Calculated properties

formula & system & theory & remark & Zn 1s binding energy shift without final-state effects, relative to the Zn average in the defect-free film [eV] & initial-state Zn 1s core-level binding energy shift relative to the same atom in the defect-free structure [eV] \\
\hline
amorphous oxide of In and Zn in the atomic ratio 1:2 & Zn atom (bonded to 4 O; 3.45 Å from the defect) at an O vacancy (charge 0; the missing O was bonded to 1 In and 3 Zn; nearest metals Zn at 1.6 Å, In at 1.6 Å, Zn at 2.2 Å, Zn at 2.8 Å and In at 3.3 Å) & r²SCAN & not checked against measurements; a learned potential made the glass; it may ionize in a larger cell; with the core hole its sign may differ & 0.02 & -0.13 \\
amorphous oxide of In and Zn in the atomic ratio 1:5 & Zn atom (bonded to 4 O; 2.35 Å from the defect) at interstitial H (charge -1; as a hydroxyl; nearest metals Zn at 2.4 Å, Zn at 2.4 Å, Zn at 2.4 Å, Zn at 2.6 Å and Zn at 2.7 Å) & r²SCAN & not checked against measurements; a learned potential made the glass; metals trap two of the electrons, and in HSE06 such forms are almost never as stable as charge +1; includes a lasting rearrangement of the glass; without the cell's charged background, about 0.2 eV higher per unit of positive charge; with the core hole its sign may differ & 0.34 & 0.45 \\